1. NaFe(SO$_4$)F·2H$_2$O (P2$_1$/m): hybrid DFT (HSE06) high-frequency relative permittivity 2.32, refractive index 1.52, birefringence magnitude 0.039, sub-gap reflectivity R 0.043, electronic polarisability 10.2 Å³ per formula unit
2. BiIn$_2$IrO$_8$ (Cmmm): hybrid DFT (HSE06) high-frequency relative permittivity 6.26, refractive index 2.50, birefringence magnitude 0.698, sub-gap reflectivity R 0.184, electronic polarisability 23.1 Å³ per formula unit
3. CoGa2S4 (I-4): r²SCAN and PBEsol+U high-frequency relative permittivity 6.96, ionic contribution to the dielectric constant 2.50, refractive index 2.64, birefringence magnitude 0.068, sub-gap reflectivity R 0.203, electronic polarisability 23.0 Å³ per formula unit
4. Y$_5$AgS$_8$ (I$\bar{4}$): hybrid DFT (HSE06) high-frequency relative permittivity 7.15, refractive index 2.67, birefringence magnitude 0.012, sub-gap reflectivity R 0.208, electronic polarisability 46.7 Å³ per formula unit